When In3 O12 Sc2 Y3 (space group R3) is calculated with MACE-MPA-0 (machine-learned potential), the modulus of rigidity (Hill average) is 62.21 GPa, the Young's modulus E in the Hill approximation is 163.7 GPa, the elastic stiffness c11 is 256.9 GPa, the elastic stiffness c12 is 131.9 GPa, the elastic stiffness c13 is 96.25 GPa and the elastic stiffness c33 is 193.6 GPa.